amorphous Ga-Zn mixed oxide with a molar Ga-to-Zn ratio of 5:1, Ga atom (neighbours O at 1.79, 1.82, 1.89 and 1.90 Å; nearest metal Ga at 2.89 Å; 4.72 Å from the defect) at an O vacancy (charge +1; the missing O was bonded to 3 Ga; nearest metals Ga at 1.6 Å, Ga at 2.7 Å, Ga at 2.8 Å, Ga at 3.1 Å and Ga at 3.4 Å) | LAK on r2SCAN geometries (remark: not checked against measurements; a learned potential made the glass; the isotropic part lacks core polarization; this form is never the stable one in HSE06) | A_iso(⁶⁹Ga): 21.9 MHz | gallium-69 principal hyperfine value of least magnitude: 21.0 MHz | principal ⁶⁹Ga hyperfine coupling constant of intermediate magnitude: 21.2 MHz | principal ⁶⁹Ga HFCC (largest in magnitude): 23.5 MHz
low-density non-crystalline InGaZnO4 (mass density 4.75 g/cm³), metal with the most spin at an O vacancy (charge +1) | LAK on r2SCAN geometries (remark: not checked against measurements; a learned potential made the glass; the isotropic part lacks core polarization; such forms are almost never the stable ones) | isotropic ⁶⁹Ga hyperfine coupling (mean over 11 sites where that is Ga): 1531 MHz | isotropic ⁶⁹Ga hyperfine coupling (lowest of 11 sites where that is Ga): 914 MHz | isotropic ⁶⁹Ga hyperfine coupling (highest of 11 sites where that is Ga): 3031 MHz | scatter (1σ) of the isotropic ⁶⁹Ga hyperfine coupling (over 11 sites where that is Ga): 704 MHz
Ga2O3 with an amorphous structure, Ga atom (neighbours O at 1.87, 1.87, 1.89 and 1.92 Å; nearest metal Ga at 2.90 Å; 3.04 Å from the defect) at an O vacancy holding one H (charge 0; as H on metal; the missing O was bonded to 3 Ga; nearest metals Ga at 1.9 Å, Ga at 2.0 Å, Ga at 3.0 Å, Ga at 3.0 Å and Ga at 3.0 Å) | LAK on r2SCAN geometries (remark: not checked against measurements; a learned potential made the glass; the isotropic part lacks core polarization; this form is never the stable one in HSE06) | A_iso(⁶⁹Ga): 27.0 MHz | gallium-69 principal hyperfine value of least magnitude: 24.9 MHz | principal ⁶⁹Ga hyperfine coupling constant of intermediate magnitude: 26.5 MHz | principal ⁶⁹Ga HFCC (largest in magnitude): 29.7 MHz
amorphous In-Ga mixed oxide with a molar In-to-Ga ratio of 1:5, Ga atom (neighbours O at 1.93, 1.94, 1.97, 1.97 and 1.98 Å; nearest metal Ga at 2.84 Å; 2.22 Å from the defect) at interstitial H (charge 0; as unbonded H; nearest metals Ga at 2.2 Å, Ga at 2.9 Å, Ga at 3.0 Å, Ga at 3.1 Å and Ga at 3.1 Å) | HSE06 on r2SCAN geometries (remark: a learned potential made the glass; this method's Ga and In couplings were 30 to 70% too small in two measured radicals; the isotropic part lacks core polarization; this form is never the stable one in HSE06) | A_iso(⁶⁹Ga): -102 MHz | gallium-69 principal hyperfine value of least magnitude: -85.0 MHz | principal ⁶⁹Ga hyperfine coupling constant of intermediate magnitude: -110 MHz | principal ⁶⁹Ga HFCC (largest in magnitude): -112 MHz
amorphous phase of In-Ga-Zn-O with 1:3:2 cation stoichiometry, metal with the most spin at an O vacancy (charge +1) | r2SCAN (remark: not checked against measurements; a learned potential made the glass; this method's Ga and In couplings were 30 to 70% too small in two measured radicals; the isotropic part lacks core polarization; such forms are almost never the stable ones; some sites may ionize in a larger cell) | isotropic ⁶⁹Ga hyperfine coupling (mean over 25 sites where that is Ga): 1634 MHz | isotropic ⁶⁹Ga hyperfine coupling (lowest of 25 sites where that is Ga): 677 MHz | isotropic ⁶⁹Ga hyperfine coupling (highest of 25 sites where that is Ga): 2949 MHz | scatter (1σ) of the isotropic ⁶⁹Ga hyperfine coupling (over 25 sites where that is Ga): 705 MHz
amorphous Ga-Zn mixed oxide with a molar Ga-to-Zn ratio of 2:1, Ga atom (neighbours O at 1.82, 1.84 and 1.86 Å; nearest metal Ga at 2.91 Å; 1.68 Å from the defect) with the most spin in its sphere at an O vacancy (charge +1; the missing O was bonded to 2 Ga and 1 Zn; nearest metals Ga at 1.7 Å, Ga at 1.8 Å, Zn at 2.2 Å, Zn at 3.0 Å and Ga at 3.0 Å) | r2SCAN (remark: not checked against measurements; a learned potential made the glass; this method's Ga and In couplings were 30 to 70% too small in two measured radicals; the isotropic part lacks core polarization; this form is never the stable one in HSE06) | A_iso(⁶⁹Ga): 1479 MHz | gallium-69 principal hyperfine value of least magnitude: 1415 MHz | principal ⁶⁹Ga hyperfine coupling constant of intermediate magnitude: 1417 MHz | principal ⁶⁹Ga HFCC (largest in magnitude): 1607 MHz
amorphous phase of In-Ga-Zn-O with 1:3:6 cation stoichiometry, Ga atom (neighbours O at 1.84, 1.84, 1.85 and 1.87 Å; nearest metal Zn at 2.95 Å; 2.94 Å from the defect) at interstitial H (charge 0; as H on metal; nearest metals Zn at 1.8 Å, Zn at 1.8 Å, Ga at 2.9 Å, Ga at 2.9 Å and Zn at 3.2 Å) | HSE06 on r2SCAN geometries (remark: a learned potential made the glass; the structure isn't a minimum in HSE06; this method's Ga and In couplings were 30 to 70% too small in two measured radicals; the isotropic part lacks core polarization; this form is never the stable one in HSE06) | A_iso(⁶⁹Ga): -33.4 MHz | gallium-69 principal hyperfine value of least magnitude: -31.9 MHz | principal ⁶⁹Ga hyperfine coupling constant of intermediate magnitude: -33.8 MHz | principal ⁶⁹Ga HFCC (largest in magnitude): -34.4 MHz
amorphous phase of In-Ga-Zn-O with 1:4:1 cation stoichiometry, Ga atom (neighbours O at 1.86, 1.89, 1.90 and 1.95 Å; nearest metal Ga at 2.90 Å; 2.39 Å from the defect) at an O vacancy holding one H (charge 0; as H on metal; the missing O was bonded to 1 In and 3 Ga; nearest metals Ga at 1.8 Å, Ga at 2.0 Å, Ga at 2.4 Å, In at 2.5 Å and Ga at 3.3 Å) | LAK on r2SCAN geometries (remark: not checked against measurements; a learned potential made the glass; the isotropic part lacks core polarization; this form is never the stable one in HSE06) | A_iso(⁶⁹Ga): 302 MHz | gallium-69 principal hyperfine value of least magnitude: 273 MHz | principal ⁶⁹Ga hyperfine coupling constant of intermediate magnitude: 277 MHz | principal ⁶⁹Ga HFCC (largest in magnitude): 356 MHz